DFT results

Compound  Space group  Case  Functional  min. optical phonon freq. at Γ (imag. as negative) [cm⁻¹]  Average high-frequency dielectric constant  Static refractive index n(0) averaged over directions
CdMgSSe  R3m  -1.5% biaxial strain in the (0001) plane  r2SCAN meta-GGA  29.28  4.918  2.218